DFT results

| crystal | space group | system | functional | result |
|---|---|---|---|---|
| Cs3RbIr2Cl2Br10 | Pmm2, no. 25 | - | DFT-r2SCAN | mean atomic volume 33 Å³/atom |
| LiAgCu4Ga2S8 | Amm2, no. 38 | (010) biaxial strain, ε = -2% | DFT-r2SCAN | distance from Ga to its farthest first-shell neighbor 2.294 Å; lattice strain Δd/d0 of the (010) planes 2.095 % |
| MgCd2F6 | P-31m, no. 162 | - | mTASK | reciprocal of the direction-averaged inverse hole effective mass 1.969 m_e |
| La2Te2S | R-3m, no. 166 | - | DFT (LDA) | electron effective mass 0.54 m_e |